First-principles data

pristine (-111) facet of m-ZrO2, F atom (bonded to C; one of 2 alike) of intact adsorbed CHF3, surface coverage 0.75 nm⁻²
functional: HSE06 ΔSCF on r2SCAN+rVV10 geometries
remark: its lab check passed, but had no case like this
core-level F 1s binding energy (from the vacuum level of the adsorbate-free surface, calibrated to one measured line): 694.11 eV

NiF2 (110) surface, reaction Ni(C2H5)2* → Ni vacancy + Ni(C2H5)2(g) at a top Ni atom (originally bonded to 5 F), surface area of 1.20 nm² per cell
functional: RPBE//r2SCAN+rVV10
remark: not checked against measurements; electrons also move or pair
desorption energy of the etch product: 0.08 eV

alpha-Al2O3 in R-3c, Ge on Al's site next to Si on Al's site, charge +1, spin 1/2, about C1 symmetry, nucleus: Al with 6 O at 1.84 to 2.00 Å, 3.43 Å from the atom with the most spin
functional: DD-PBE0 on HSE06 geometries
remark: this charge is never the stable one; the isotropic part lacks core polarization
isotropic ²⁷Al hyperfine coupling a: 6.68 MHz
axial ²⁷Al hyperfine coupling b (A∥ = a + 2b): 0.96 MHz

4H-SiC, Be replacing Si (BeSi), 4H polytype, charge 0, spin 1, on the hexagonal site of Si, about Cs symmetry, nucleus: C with 4 Si at 1.89 to 1.91 Å, 3.01 Å from the atom with the most spin, mean of 2 alike
functional: r2SCAN on HSE06 geometries
remark: in a test radical the isotropic part was over 25% off the all-electron value
isotropic ¹³C hyperfine coupling a: 6.64 MHz
axial ¹³C hyperfine coupling b (A∥ = a + 2b): 3.44 MHz